skutterudite IrAs$_{3}$ by HSE06 → computed direct gap E$_{g}$^dir 0.80 eV, computed energy gap including spin-orbit interaction 0.78 eV, computed smallest direct gap including spin–orbit coupling (SOC) 0.83 eV
BaSr2Y6O12 (P-6) by HSE06 → computed direct gap E$_{g}$^dir 4.43 eV, computed energy gap including spin-orbit interaction 4.42 eV
Li$_{4}$CoO$_{4}$ (P$\bar{1}$, no. 2) by HSE06 → computed direct gap E$_{g}$^dir 3.07 eV
CsH$_{2}$PO$_{2}$ (Pnma, no. 62) by HSE06 → computed direct gap E$_{g}$^dir 6.84 eV, computed energy gap including spin-orbit interaction 6.74 eV
C4H8MgN2O8S (P-1) by HSE06 → computed direct gap E$_{g}$^dir 4.56 eV, computed energy gap including spin-orbit interaction 4.54 eV
C6H5BKN3 (P-1) by HSE06 → computed direct gap E$_{g}$^dir 5.88 eV, computed energy gap including spin-orbit interaction 5.84 eV
HgIF (P2$_{1}$/m, no. 11) by HSE06 → computed direct gap E$_{g}$^dir 1.93 eV, computed energy gap including spin-orbit interaction 1.52 eV, computed smallest direct gap including spin–orbit coupling (SOC) 1.65 eV
C$_{20}$H$_{28}$Cl$_{2}$CoN$_{8}$O$_{12}$ (P$\bar{1}$, no. 2) by r²SCAN+rVV10 → computed direct gap E$_{g}$^dir 2.02 eV
NaTlZnF$_{6}$ (P$\bar{3}$1c, no. 163) by r²SCAN → computed direct gap E$_{g}$^dir 3.32 eV, computed energy gap including spin-orbit interaction 3.29 eV
Na$_{2}$MnSe$_{2}$ (Ibam, no. 72) by HSE06 → computed direct gap E$_{g}$^dir 3.15 eV
NaAgCO3 (C2/c) by HSE06 → computed direct gap E$_{g}$^dir 3.52 eV, computed energy gap including spin-orbit interaction 3.51 eV
HfZrSe6 (Pm) by HSE06 → computed direct gap E$_{g}$^dir 1.32 eV, computed energy gap including spin-orbit interaction 0.88 eV, computed smallest direct gap including spin–orbit coupling (SOC) 1.26 eV